DFT results

## L10 CoNi in P4/mmm, (100) surface
r²SCAN results
work function: 4.54 eV

## Sc3P in Pnma, (010) surface
r²SCAN results
work function: 3.24 eV

## ZnCr4Se3S (11-20) in P-31m
r²SCAN results
work function: 5.07 eV

## TaW4 (0 1 3) in C2/m
r²SCAN results
work function: 4.55 eV

## Zr3P (0 1 0) in Cmcm
r²SCAN results
work function: 3.84 eV

## ThNi4Al (1 0 0) in Cmmm, no spin
r²SCAN results
work function: 3.87 eV

## V5B6 (1 3 1) in Cmmm
r²SCAN results
work function: 4.67 eV

## NbW9 (1 1 0) in P4/mmm
r²SCAN results
work function: 4.77 eV

## ErTaIr6 (1 1 1) in P4/mmm
r²SCAN results
work function: 4.36 eV

## Lu2Nb4Ga3C3 in Cmcm, (110) surface
r²SCAN results
work function: 3.49 eV

## ErPt6Ga (1 1 1) in P4/mmm
r²SCAN results
work function: 4.39 eV

## Zr6Hg2O (1 1 0) in Fm-3m
r²SCAN results
work function: 3.47 eV

## Ti3P (1 3 0) in P42/n
r²SCAN results
work function: 3.36 eV

## Sc6Al2O (1 1 1) in Fm-3m
r2SCAN+rVV10 results
work function: 3.93 eV

## thallium monosulfide (TlS) in Fm-3m, (3 3 1) surface
r²SCAN results
work function: 4.43 eV

## ordered Hf1.5Zr1.5Os (1 1 0) in P4/mmm
r²SCAN results
work function: 4.05 eV

## Hf2Ta4N3 (1 0 3) in P42/mnm
r²SCAN results
work function: 3.52 eV

## ErZrIr6 (1 1 2) in P4/mmm
r²SCAN results
work function: 4.39 eV

## Er2RuIr (2 1 1) in P4/mmm
r²SCAN results
work function: 3.23 eV

## ErIr2Pt in P4/mmm, (212) surface
GGA-PBEsol results
work function: 4.30 eV

## HoNi4Al in Cmmm, (201) surface, no spin
r²SCAN results
work function: 4.09 eV

## Sc6Tl2O (1 1 1) in Fm-3m
r²SCAN results
work function: 3.82 eV

## Tc4N in P2/m, (11-1) surface
r²SCAN results
work function: 4.64 eV

## MgZr3O (2 2 1) in Pm-3m
r²SCAN results
work function: 3.70 eV

## ThNi2RuBe2 in Cmmm, (201) surface, no spin
r²SCAN results
work function: 3.86 eV

## Hf3P (1 1 2) in Cmcm
r²SCAN results
work function: 3.91 eV

## Hf6IrSb2 in P-62m, (10-10) surface
r²SCAN results
work function: 4.12 eV

## ZrNi2RuBe2 (0 1 0) in Cmmm, no spin
r²SCAN results
work function: 3.92 eV

## LuRu2Ga (2 1 0) in Fm-3m
r²SCAN results
work function: 3.55 eV

## Ta5Ga2N in I4/mmm, (114) surface
r²SCAN results
work function: 4.02 eV

## ThTa3Ni2 (11-21) in P6/mmm, no spin
r²SCAN results
work function: 3.72 eV

## HoCoNi2Be2 (0 4 1) in Cmmm
r²SCAN results
work function: 3.99 eV